First-principles data

an O vacancy with added NH near the interface of amorphous Al2O3 on β-Ga2O3(-201), 1.1 Å into the β-Ga2O3 from interface 1
functional: TASK
remark: one site in one model; shallow levels aren't counted; the passivant doesn't stay bonded at the defect; includes a wider rearrangement of the stack
lowest-formation-energy charge state, EF at VBM of β-Ga2O3: 2 e
favored defect charge state with the Fermi level at EC of β-Ga2O3: 0.00 e

near-interfacial V_O center in the SiO2 (amorphous)/β-Ga2O3(010) stack, z = 1.5 Å into a-SiO2 (z = 0 at interface 1), bonding neighbors: 2 Si
functional: TASK
remark: one site in one model; shallow levels aren't counted; includes a wider rearrangement of the stack
lowest-formation-energy charge state, EF at VBM of β-Ga2O3: 2 e
favored defect charge state with the Fermi level at EC of β-Ga2O3: 0.00 e